Simulation summary

GGA-PBE run on V3As2 [P4/m] finished: calculated band gap = 0.00 eV